HSE06+SOC run on TaS5 in P21/m, n-type carriers finished: S at carrier concentration 1e+21 cm⁻³ and T = 600 K = -6 uV/K
HSE06+SOC run on LaY3(BO3)4 in R32, electrons finished: S at carrier concentration 1e+18 cm⁻³ and T = 600 K = -506 uV/K, S at carrier concentration 1e+19 cm⁻³ and T = 600 K = -310 uV/K, S at carrier concentration 1e+20 cm⁻³ and T = 600 K = -135 uV/K, S at carrier concentration 1e+21 cm⁻³ and T = 600 K = -75 uV/K
HSE06+SOC run on AgCu2SbS4 in I-42m, hole carriers finished: S at carrier concentration 1e+18 cm⁻³ and T = 600 K = 625 uV/K, S at carrier concentration 1e+19 cm⁻³ and T = 600 K = 431 uV/K, S at carrier concentration 1e+20 cm⁻³ and T = 600 K = 252 uV/K, S at carrier concentration 1e+21 cm⁻³ and T = 600 K = 111 uV/K
HSE06+SOC run on dibismuth tritelluride in C2/m, n-type carriers finished: S at carrier concentration 1e+21 cm⁻³ and T = 600 K = -34 uV/K
HSE06+SOC run on YWC2 in Pnma, hole carriers finished: S at carrier concentration 1e+18 cm⁻³ and T = 600 K = 1 uV/K, S at carrier concentration 1e+19 cm⁻³ and T = 600 K = 1 uV/K, S at carrier concentration 1e+20 cm⁻³ and T = 600 K = 1 uV/K, S at carrier concentration 1e+21 cm⁻³ and T = 600 K = 1 uV/K
HSE06+SOC run on Bi2Sb2Te3Se3 in R3m, electrons finished: S at carrier concentration 1e+18 cm⁻³ and T = 600 K = 29 uV/K, S at carrier concentration 1e+19 cm⁻³ and T = 600 K = -72 uV/K
HSE06+SOC run on Zn4B6O12S in I-43m, hole carriers finished: S at carrier concentration 1e+18 cm⁻³ and T = 600 K = 860 uV/K, S at carrier concentration 1e+19 cm⁻³ and T = 600 K = 662 uV/K, S at carrier concentration 1e+20 cm⁻³ and T = 600 K = 464 uV/K, S at carrier concentration 1e+21 cm⁻³ and T = 600 K = 269 uV/K
HSE06+SOC run on novgorodovaite (Ca2(C2O4)Cl2·2H2O), hole carriers finished: S at carrier concentration 1e+18 cm⁻³ and T = 600 K = 803 uV/K, S at carrier concentration 1e+19 cm⁻³ and T = 600 K = 604 uV/K, S at carrier concentration 1e+20 cm⁻³ and T = 600 K = 406 uV/K, S at carrier concentration 1e+21 cm⁻³ and T = 600 K = 204 uV/K
HSE06+SOC run on 10H-ZnS in P63mc, holes finished: S at carrier concentration 1e+18 cm⁻³ and T = 600 K = 664 uV/K, S at carrier concentration 1e+19 cm⁻³ and T = 600 K = 466 uV/K, S at carrier concentration 1e+20 cm⁻³ and T = 600 K = 276 uV/K
HSE06+SOC run on CuInS2 in R3m, holes finished: S at carrier concentration 1e+18 cm⁻³ and T = 600 K = -31 uV/K, S at carrier concentration 1e+19 cm⁻³ and T = 600 K = 11 uV/K, S at carrier concentration 1e+20 cm⁻³ and T = 600 K = 190 uV/K, S at carrier concentration 1e+21 cm⁻³ and T = 600 K = 88 uV/K
HSE06+SOC run on C16H24AgKN4O12 in I4/m, n-type carriers (remark: The electrons are so heavy that they may hop rather than move in bands, which the calculation assumes) finished: S at carrier concentration 1e+21 cm⁻³ and T = 600 K = -88 uV/K
r²SCAN+SOC run on CaRhIn4 in Pmma, holes (remark: The undoped crystal's own electrons and holes change the coefficient by 10 μV/K or more up to 10²⁰ per cm³ at 300 K, up to 10²¹ at 600 K and up to 10²¹ at 900 K, and the second set's often at heavier doping and lower temperature too. Those values hang on the overlap, and on giving electrons and holes the same relaxation time. HSE06 gives these bands no gap) finished: S at carrier concentration 1e+18 cm⁻³ and T = 600 K = 3 uV/K, S at carrier concentration 1e+19 cm⁻³ and T = 600 K = 3 uV/K, S at carrier concentration 1e+20 cm⁻³ and T = 600 K = 3 uV/K, S at carrier concentration 1e+21 cm⁻³ and T = 600 K = 2 uV/K
HSE06+SOC run on Bi4GeSe7 in P-3m1, hole carriers finished: S at carrier concentration 1e+18 cm⁻³ and T = 600 K = 92 uV/K
HSE06+SOC run on zinc monoxide in P63mc, n-type carriers finished: S at carrier concentration 1e+18 cm⁻³ and T = 600 K = -405 uV/K
HSE06+SOC run on Sb2Te5 in C2/m, n-type carriers finished: S at carrier concentration 1e+21 cm⁻³ and T = 600 K = -67 uV/K
HSE06+SOC run on ZrBr in R-3m, electrons finished: S at carrier concentration 1e+19 cm⁻³ and T = 600 K = 5 uV/K